glassy TiSi2O6, one CO molecule, site of lowest insertion energy in one supercell, nearest atom of the unperturbed glass 2.5 Å from its center, tightest contact C–Ti 2.41 Å, thermal motion neglected / r2SCAN+rVV10 (remark: a learned potential made the glass; bonds of the glass change; counted from a lower form of the glass) / Bader charge of the molecule: 0.01 e / bond length in the molecule: 1.132 Å / largest displacement of an atom of the glass: 0.65 Å / strain energy of the glass: 0.18 eV